Computed values

- amorphous indium zinc oxide with an atomic In:Zn ratio of 2:1, In atom (bonded to 5 O; 3.74 Å from the defect) at an O vacancy (charge 0; the missing O was bonded to 3 In and 1 Zn; nearest metals In at 1.6 Å, Zn at 1.8 Å, In at 2.0 Å, In at 2.9 Å and In at 3.7 Å): r2SCAN meta-GGA (remark: not checked against measurements; a learned potential made the glass; includes a lasting rearrangement of the glass; with the core hole its sign may differ) initial-state In 1s binding-energy shift (relative to its element's mean in the defect-free film) 0.50 eV, initial-state In 1s binding-energy shift (relative to the same atom without the defect) 0.59 eV
- amorphous indium gallium zinc oxide with an atomic ratio of In:Ga:Zn = 2:3:1, In atom (bonded to 6 O; 3.41 Å from the defect) at an O vacancy holding two H (charge 0; as two H on metals; the missing O was bonded to 2 In and 2 Ga; nearest metals Ga at 2.2 Å, In at 2.3 Å, In at 2.4 Å, Ga at 2.5 Å and In at 3.4 Å): r2SCAN meta-GGA (remark: not checked against measurements; a learned potential made the glass; with the core hole its sign may differ) initial-state In 1s binding-energy shift (relative to its element's mean in the defect-free film) 0.51 eV, initial-state In 1s binding-energy shift (relative to the same atom without the defect) -0.15 eV
- amorphous indium gallium zinc oxide with an atomic ratio of In:Ga:Zn = 10:1:1, In atom (bonded to 5 O; to 6 O without the defect; 3.66 Å from the defect) at interstitial H (charge -1; as H on metal; nearest metals In at 1.8 Å, In at 2.8 Å, Zn at 2.9 Å, Ga at 3.2 Å and In at 3.2 Å): r2SCAN meta-GGA (remark: not checked against measurements; a learned potential made the glass; usually not the lowest form at this charge; includes a lasting rearrangement of the glass; without the cell's charged background, about 0.2 eV higher per unit of positive charge; with the core hole its sign may differ) initial-state In 1s binding-energy shift (relative to its element's mean in the defect-free film) -0.43 eV, initial-state In 1s binding-energy shift (relative to the same atom without the defect) -0.01 eV
- amorphous In-Ga oxide (In:Ga = 3:1), In atom (bonded to 5 O; to 6 O without the defect; 2.57 Å from the defect) at an O vacancy (charge 0; the missing O was bonded to 3 In and 1 Ga; nearest metals In at 1.5 Å, In at 2.4 Å, Ga at 2.5 Å, In at 2.6 Å and In at 2.8 Å): r2SCAN meta-GGA (remark: not checked against measurements; a learned potential made the glass; it may ionize in a larger cell; includes a lasting rearrangement of the glass; with the core hole its sign may differ) initial-state In 1s binding-energy shift (relative to its element's mean in the defect-free film) 0.02 eV, initial-state In 1s binding-energy shift (relative to the same atom without the defect) 0.23 eV